Simulation summary

formula	space group	theory	result
Cs2KF4	I4/mmm, No. 139	DFT-HSE06	maximum magnitude of the atomic-sphere moment μ(F) 0.34 Bohr magnetons
CaMnO2	Fd-3m, No. 227	DFT-HSE06	maximum magnitude of the atomic-sphere moment μ(Mn) 4.32 Bohr magnetons